Computed values

Crystal	Theory	Remark	Activation barrier relative to the adsorbed reactant [eV]
SiF* dissociation to F* and Si* on the Ru(0001) surface	r2SCAN+rVV10//rev-vdW-DF2	the same calculation in rev-vdW-DF2 missed its lab check	1.81